Simulation summary

We ran r²SCAN on tetragonal Br4Cl2Cs2PbSn in #139 and found that its calculated band gap E_g is 1.33 eV.
When tetragonal Cu3SbSe4(100) surface in #121 (thickness t = 11.5 Å) is calculated with GGA-PBE, the average distance from each atom to its closest neighbor is 2.404 Å, the film thickness (nucleus to nucleus) is 10.96 Å and the minimum atomic pair distance r_min is 2.335 Å.